Computed values

compound; space group; case; functional; remark; largest lasting moment of a d shell in the paramagnet [μB]; largest instantaneous moment of a d shell [μB]
B8 aluminium phosphide; -; cobalt at the aluminum position (Co_{Al}), 1-in-18 replacement; PBEsol+DMFT; -; 0.094; 1.341
Y3MnAl3Si2; P-62m; scandium at the yttrium position (Sc_{Y}), 1-in-9 replacement; PBEsol+DMFT; not the ground state; 2.335; 2.796